Simulation summary

We ran r2SCAN+rVV10 on monoclinic NaSbPo2 (space group C2/c, No. 15) and found that its Sb 5s orbital occupancy per atom is 1.9, its barycentre of the filled part of the Sb 5s band referenced to the Fermi energy is -8.85 eV, its Sb 5p orbital occupancy per atom is 2.9, its barycentre of the filled part of the Sb 5p band referenced to the Fermi energy is -3.13 eV, its Po 6p orbital occupancy per atom is 4.5 and its barycentre of the filled part of the Po 6p band referenced to the Fermi energy is -1.97 eV.

We ran r2SCAN on monoclinic Ag2Au3Ga2 intermetallic (space group C2/m, No. 12) and found that its V/N is 17.4 Å^3/atom.

We ran r2SCAN on orthorhombic Sr3FeN3 (strontium iron nitride) (space group Cmcm, No. 63) and found that its incompressibility is 76 GPa.

We ran r2SCAN+U on monoclinic ZnVO5P (space group C2/c, No. 15) and found that its first-neighbor distance r(P–O) is 1.53 Å, its first-neighbor distance r(Zn–O) is 1.84 Å and its first-neighbor distance r(V–O) is 1.90 Å.

We ran r2SCAN on tetragonal SrAgSn3 intermetallic (space group I4mm, No. 107) and found that its reflectance trough wavelength is 660 nm and its reflectance at the local minimum of the reflection spectrum is 53 %.

We ran r2SCAN on rhombohedral Rb2ScGaBr6 (rubidium scandium gallium bromide) (space group R-3, No. 148) and found that its r2SCAN band gap without spin-orbit coupling is 2.61 eV.

We ran r2SCAN on monoclinic KTi5S8 (potassium titanium sulfide) (space group C2/m, No. 12) and found that its magnetic moment per atom is 0.00 μ_B/atom.

When rhombohedral K2IrI6O18 (space group R-3, No. 148) is calculated with r2SCAN shifted to the HSE06 gap, the calculated E_onset − E_g is 0.60 eV, the direct absorption onset at α = 10 μm⁻¹ is 3.80 eV, the direct absorption coefficient at 589 nm is 0.59 per μm and the ideal solar cell efficiency η (thickness L = 0.5 μm, direct absorption) is 5.3 %.

When Hf2Ni2Cu2InAl (space group P-4m2) is calculated with r2SCAN, the mean Bader basin volume V_Bader of Hf is 13.6 Å³, the mean Bader basin volume V_Bader of Ni is 16.7 Å³, the mean Bader basin volume V_Bader of Cu is 15.5 Å³, the mean Bader basin volume V_Bader of In is 17.9 Å³ and the mean Bader basin volume V_Bader of Al is 9.2 Å³.

We ran r2SCAN+U on Ba2V5O9 (space group P4/mmm) and found that its Fermi-level DOS projected onto Ba 5d orbitals (per eV per Ba atom) is 0.019, its Fermi-level DOS projected onto V 3d orbitals (per eV per V atom) is 0.23 and its Fermi-level DOS projected onto O 2p orbitals (per eV per O atom) is 0.036.

We ran r2SCAN+U on CaMn2O4 (space group Pnma) and found that its effective electron mass in the a direction is 1.2 m0 and its conduction-band effective mass along b is 1.5 m0.

When LaSnBi3 (space group Pbcm) is calculated with r2SCAN+rVV10, the density of electronic states at ε_F is 0.38 per eV per atom.

We ran r2SCAN on monoclinic YRuO4 (yttrium ruthenium oxide) (space group P2_1/c, No. 14) and found that its V/N is 12.0 Å^3/atom.

When Y3In2Al2 (space group C2/m) is calculated with r2SCAN, the Al NQCC (absolute value) is 5.78 MHz and the highest ν_NQR(Al) is 1.73 MHz.

We ran r2SCAN on orthorhombic Ti3Ru intermetallic (space group Immm, No. 71) and found that its 400–700 nm absorption cross section per volume of a sphere in water in the small-particle limit is 11 μm²/μm³ and its 700–1350 nm absorption cross section per volume of a sphere in water in the small-particle limit is 4.3 μm²/μm³.

We ran r2SCAN on orthorhombic La3Ge4 (lanthanum germanide) (space group Cmcm, No. 63) and found that its unscreened Drude plasma energy is 2.21 eV, its smallest eigenvalue of the unscreened plasma frequency tensor is 1.65 eV, its lowest-energy plasmon is 13.74 eV, its solar absorptance of an opaque sample is 47 %, its luminous transmittance T_lum for a 10 nm thin film is 20 % and its hyperbolic window width is 0.00 eV.

We ran r2SCAN on orthorhombic NbRhSi (niobium rhodium silicide) (space group Pnma, No. 62) and found that its average Bader charge of Nb is 1.24 e, its average Bader charge of Rh is -1.14 e and its average Bader charge of Si is -0.10 e.

When tetragonal Ca2Au7Zn intermetallic (space group P-4m2, No. 115) is calculated with r2SCAN, the stiffness coefficient c11 is 95.3 GPa, the stiffness coefficient c12 is 87.9 GPa, the stiffness coefficient c13 is 82.5 GPa, the stiffness coefficient c33 is 155 GPa, the stiffness coefficient c44 is 3.1 GPa and the stiffness coefficient c66 is 34.6 GPa.

When orthorhombic ordered Cu3In0.5Al0.5 (space group Pmm2, No. 25) is calculated with r2SCAN, the Al NQCC (absolute value) is 1.56 MHz and the highest ν_NQR(Al) is 0.462 MHz.

When tetragonal MgTiCuIn intermetallic (space group P4mm, No. 99) is calculated with r2SCAN, the density of electronic states at ε_F is 0.41 per eV per atom.

When orthorhombic TiSbS3 (space group Pnma, No. 62) is calculated with r2SCAN+rVV10, the Ti 3d orbital occupancy per atom is 2.7, the barycentre of the filled part of the Ti 3d band referenced to the Fermi energy is -2.88 eV, the Sb 5s orbital occupancy per atom is 1.8, the barycentre of the filled part of the Sb 5s band referenced to the Fermi energy is -9.43 eV, the Sb 5p orbital occupancy per atom is 2.4 and the S 3p orbital occupancy per atom is 4.6.

We ran r2SCAN on orthorhombic Mn5Sn intermetallic (space group Cmmm, No. 65) and found that its (ρλ)_max (worst transport axis) is 25.6 ×10⁻¹⁶ Ω m².

When monoclinic K2CeInBr8 (potassium cerium indium bromide) (space group P2/m, No. 10) is calculated with r2SCAN+U, the V/N is 37.2 Å^3/atom.

We ran r2SCAN on tetragonal LaRu2Si2 (lanthanum ruthenium silicide) (space group I4/mmm, No. 139) and found that its incompressibility is 126 GPa.